Iron substituting for silicon (Fe(Si)) in 4H-silicon carbide (4H polytype, charge +2, spin 1, on the hexagonal site of Si, about C3v symmetry, nucleus: C with 4 Si at 1.87 to 1.90 Å, 3.61 Å from the atom with the most spin, mean of 9 alike) was studied in DD-PBE0 on HSE06 geometries (remark: may be spin-contaminated), where its isotropic ¹³C hyperfine coupling a equals 0.71 MHz, its axial ¹³C hyperfine coupling b (A∥ = a + 2b) equals 0.59 MHz and its net spin on the atom (in its Voronoi cell) equals 0.000 electrons.